Within PBEsol, MoNbTi2O8 (C2/m, No. 12) is found to have a cell parameter a of 9.439 Å, a lattice constant b of 5.846 Å, a unit-cell parameter c of 4.721 Å, a crystallographic density Dx of 5.260 g/cm3, a ⟨dNN⟩ of 1.970 Å and a β (conventional cell) of 91.39 deg.
Within PBEsol, MoCr3 (Cmmm) is found to have a cell parameter a of 2.919 Å, a lattice constant b of 4.154 Å, a unit-cell parameter c of 8.116 Å, a crystallographic density Dx of 8.504 g/cm3, a ⟨dNN⟩ of 2.435 Å and a distance from chromium to the closest atom in its first coordination shell of 2.401 Å.
Hf3Co2Si3 (Cmcm) (-1% biaxial strain in the (001) plane) was studied in PBE, where its cell parameter a equals 3.794 Å, its lattice constant b equals 9.868 Å, its unit-cell parameter c equals 12.88 Å, its crystallographic density Dx equals 10.16 g/cm3, its ⟨dNN⟩ equals 2.443 Å and its distance from silicon to the closest atom in its first coordination shell equals 2.253 Å.
TiCoSi (P-62m, No. 189) (-1% uniaxial strain along [1-100]) was studied in PBE, where its cell parameter a equals 5.982 Å, its unit-cell parameter c equals 3.725 Å, its crystallographic density Dx equals 5.787 g/cm3, its ⟨dNN⟩ equals 2.405 Å, its distance from titanium to the closest atom in its first coordination shell equals 2.567 Å and its longest Ti bond length in the first coordination shell equals 3.089 Å.